## WGeSi (#38)
LAK results
calculated energy gap: 0.00 eV